Computed values

With HSE06 with spin-orbit coupling where it matters, averaged at 300 K, over all directions, we obtain for MgSb2Te4 (#166) an average hole effective mass (HSE06) of 0.35 m₀.
With HSE06 with spin-orbit coupling where it matters, averaged at 300 K, over all directions, we obtain for TlPrTe2 (#166) (remark: without spin-orbit coupling) an average hole effective mass (HSE06) of 0.21 m₀.
With HSE06 with spin-orbit coupling where it matters, averaged at 300 K, over all directions, we obtain for CaAl2Si2-type BaMg2As2 an average hole effective mass (HSE06) of 0.56 m₀.
With HSE06 with spin-orbit coupling where it matters, averaged at 300 K, over all directions, we obtain for InAlSb2 (#115) an average hole effective mass (HSE06) of 0.30 m₀.
With HSE06 with spin-orbit coupling where it matters, averaged at 300 K, over all directions, we obtain for SrZnAsF (P4/nmm) an average hole effective mass (HSE06) of 0.53 m₀.
Calculations on PbSnTe2 (#166) with HSE06 with spin-orbit coupling where it matters, averaged at 300 K, over all directions yield an average hole effective mass (HSE06) of 0.04 m₀. In experiments on Pb0.50Sn0.50Te (alloy, NaCl type, Fm-3m), the hole mass is 0.385 m_e (4.5e+20 carriers per cm³, 77 K, susceptibility mass, p-type, Drude fit, infrared reflectivity).
Calculations on AgIn2SbTe2 (I-4m2) with HSE06 with spin-orbit coupling where it matters, averaged at 300 K, over all directions yield an average hole effective mass (HSE06) of 0.42 m₀.
Calculations on ZnBe2Te3 (#44) with HSE06 with spin-orbit coupling where it matters, averaged at 300 K, over all directions yield an average hole effective mass (HSE06) of 0.41 m₀.
With HSE06 with spin-orbit coupling where it matters, averaged at 300 K, over all directions, we obtain for Mg2SnSiAs4 (#82) an average hole effective mass (HSE06) of 0.59 m₀.
With HSE06 with spin-orbit coupling where it matters, averaged at 300 K, over all directions, we obtain for CdInSbTe (#160) an average hole effective mass (HSE06) of 0.23 m₀.
Calculations on In2SiS4 (#12) with HSE06 with spin-orbit coupling where it matters, averaged at 300 K, over all directions yield an average hole effective mass (HSE06) of 0.31 m₀.
Calculations on Ag2Ga2Te3Se (#5) with HSE06 with spin-orbit coupling where it matters, averaged at 300 K, over all directions yield an average hole effective mass (HSE06) of 0.39 m₀.